Calculated properties

Q: What does DFT-PBEsol give for CaBi (P63/mmc, hexagonal)?
A: The total magnetic moment per atom is 0.0 μ_B/atom.